Crystal & Space group & Case & Method & Slab thickness between the outermost non-H nuclei [angstrom] & Shortest distance between non-H atoms [angstrom] \\
\hline
zinc-blende Sn$_{0.5}$Ge$_{0.5}$(110) surface & - & hydrogen-terminated film, 11.0 Å thick & DFT-PBE & 8.674 & 2.657 \\
Ge2Si3 & C2/m & (001) surface, 10.6 Å film, hydrogen-capped & DFT-PBEsol & 9.805 & 2.347 \\
diamond cubic Si & Fd-3m & (001) surface, 17.8 Å film, hydrogen-capped & DFT-PBE & 16.36 & 2.356 \\
diamond-cubic Ge(001) surface & - & hydrogen-terminated film, 5.8 Å thick & DFT-PBE & 4.213 & 2.469 \\
ordered Si$_{0.5}$Ge$_{0.5}$(100) surface & Pmma & hydrogen-terminated film, 5.9 Å thick & DFT-PBEsol & 3.912 & 2.343 \\
hexagonal diamond (C) & - & (10$\bar{1}$0) facet, hydrogen-terminated film, 17.4 Å thick & DFT-PBE & 15.90 & 1.533 \\
2H-SiC(11$\bar{2}$0) surface & - & hydrogen-terminated film, 9.2 Å thick & DFT-PBEsol & 7.662 & 1.871 \\
ordered Si$_{0.5}$Sn$_{0.5}$(11$\bar{2}$0) surface & P6$_{3}$mc & hydrogen-terminated film, 8.5 Å thick & DFT-r2SCAN & 6.300 & 2.585 \\
alpha-Sn(111) surface & - & hydrogen-terminated film, 7.6 Å thick & DFT-r2SCAN & 4.608 & 2.818 \\
SnSi3 & Pmma & (001) surface, 11.4 Å film, hydrogen-capped & DFT-PBEsol & 9.881 & 2.341 \\
ordered Sn$_{0.25}$Si$_{0.25}$Ge$_{0.5}$(11$\bar{2}$0) surface & R3m & hydrogen-terminated film, 6.2 Å thick & DFT-PBEsol & 4.275 & 2.390 \\